Simulation summary

With LDA, we obtain for BiSF (P4/nmm) a K_0 of 111 GPa.
With HSE06, we obtain for Cs2NiCl5 (P4/mmm) a K_0 of 12 GPa.
Calculations on Ca7Sb3O2 (I4/mmm) (using the Ca7Bi3O2 cell parameters) with MACE-MPA-0 (machine-learned potential) yield a K_0 of 38 GPa.
With SevenNet-l3i5 (machine-learned potential), we obtain for CuAg4 (Immm) a K_0 of 98 GPa.
Calculations on CsZnP (P-6m2) with optB88-vdW yield a K_0 of 41 GPa.
With MACE-MPA-0 (machine-learned potential), we obtain for BaFe2Sb4O14 (C2/c) a K_0 of 50 GPa.
Calculations on Ru2NiGeSi2 (P4/mmm) with SevenNet-l3i5 (machine-learned potential) yield a K_0 of 210 GPa.
Calculations on KB6 (Pm-3m) with PET-OMAD-S (machine-learned potential) yield a K_0 of 118 GPa.
With PBEsol, we obtain for Co3PtNi2 (P2/m) a K_0 of 238 GPa.
With r2SCAN, we obtain for PtGe (P63/mmc) a K_0 of 168 GPa.
With HSE06, we obtain for delafossite YCuO2 (R-3m) a K_0 of 125 GPa.
Calculations on In4P2BiSb (Pmm2) with r2SCAN yield a K_0 of 51 GPa.
Calculations on Cu6AlSn (P-6m2) with r2SCAN yield a K_0 of 139 GPa.
With SevenNet-0 (machine-learned potential), we obtain for TiRh2Ga (Fm-3m) (remark: doubtful: the cell is unstable against strain in DFT) a K_0 of 194 GPa.
With PBEsol, we obtain for Hf2CoCu3Al2 (P3m1) a K_0 of 152 GPa.
With PET-OMat-S (machine-learned potential), we obtain for Cu2GaBSe4 (Ama2) a K_0 of 69 GPa.
Calculations on ScAl3S4F4 (P3m1) (using the Al3GaS4F4 cell parameters) with rVV10 yield a K_0 of 40 GPa.
With LDA, we obtain for CoPt (P4/nmm) a K_0 of 277 GPa.
With r2SCAN, we obtain for Ga3PAs2 (I-4m2) a K_0 of 76 GPa.
With vdW-DF3-opt1, we obtain for rock salt LaS (Fm-3m) a K_0 of 89 GPa. Measurements on LaS (Fm-3m) find a bulk modulus of 89 GPa.
Calculations on TiAu6Al6 (Immm) with PET-OMat-S (machine-learned potential) yield a K_0 of 109 GPa.
With PET-OMat-S (machine-learned potential), we obtain for FeCu3 (Cmcm) (remark: doubtful) a K_0 of 140 GPa.
With r2SCAN, we obtain for AgGaGeSe4 (I-4) a K_0 of 36 GPa.
With MACE-MPA-0 (machine-learned potential), we obtain for CdHgZn3Te5 (R3m) a K_0 of 40 GPa.